First-principles data

low-density amorphous InGaZnO₄ (5.24 g/cm³), Ga atom (bonded to 4 O; 3.41 Å from the defect) at interstitial H (charge -1; as a hydroxyl; nearest metals Zn at 2.5 Å, In at 2.7 Å, In at 2.7 Å, Zn at 3.1 Å and In at 3.3 Å) by LAK on r2SCAN geometries (remark: such values missed their lab check; a learned potential made the glass; it may ionize in a larger cell; metals trap two of the electrons, and in HSE06 such forms are almost never as stable as charge +1; includes a lasting rearrangement of the glass) → ⁷¹Ga quadrupole coupling constant (C_Q) -16.3 MHz